Formula	Space group	Method	Mean free path of electrons at 300 K in r2SCAN [nm]
LiIr	P6_3/mmc	phonons alone in r2SCAN, at 300 K	8.1
Na2Au	Fddd	phonons alone in r2SCAN, at 300 K	20.4
LaPdCd	P-62m	phonons alone in r2SCAN, at 300 K	4.1
Mg2Pt5Zn3	Pmmm	phonons alone in r2SCAN, at 300 K	34.4
LiPd2Al	Fm-3m	phonons alone in r2SCAN, at 300 K	19.3
LiZr3N4	Pm-3m	phonons alone in r2SCAN, at 300 K	9.0
LiPt2Hg	P4/mmm	phonons alone in r2SCAN, at 300 K	13.7
BaZnSn3	I4mm	phonons alone in r2SCAN, at 300 K	7.7
Sr2BeGa2Si	P-6m2	phonons alone in r2SCAN, at 300 K	9.2
K3Pd4Au11	P6/mmm	phonons alone in r2SCAN, at 300 K	16.1